Calculated properties

We ran PBEsol on HSE06 geometries on an Ir atom occupying a Si lattice site (Ir_Si) in α-quartz SiO2 (space group P3_221, #154) (charge 0, spin 3/2, about C1 symmetry, nucleus: Si with 4 O at 1.61 to 1.62 Å, 3.18 Å from the atom with the most spin) and found that its net spin on the atom (in its Voronoi cell) is 0.012 electrons.